Calculated properties

| crystal | symmetry | system | theory | calculated band gap [eV] |
|---|---|---|---|---|
| NbSiZr | Ima2 | cell parameters taken from ZrWSi | rSCAN | 0.00 |